TaN (tantalum nitride) (P-62m), Pd dissolved, Δμi ≤ 0 and vacancy E_f ≥ 0 as the only bounds on the rich limits, no limits from other compounds / DFT (r2SCAN) (remark: this method missed its lab check; may not be converged with the cell's size; this route is in doubt) / equilibrium activation energy of diffusion by Ta vacancies, from its most stable site (Ta-rich): 6.42 eV / equilibrium activation energy of diffusion by Ta vacancies, from its most stable site (N-rich): 3.72 eV
Ta2N (ditantalum nitride) (P-31m), Mg dissolved, Δμi ≤ 0 and vacancy E_f ≥ 0 as the only bounds on the rich limits, no limits from other compounds / DFT (r2SCAN) (remark: this method missed its lab check) / equilibrium activation energy of diffusion by Ta vacancies, from its most stable site (Ta-rich): 6.36 eV / equilibrium activation energy of diffusion by Ta vacancies, from its most stable site (N-rich): 4.81 eV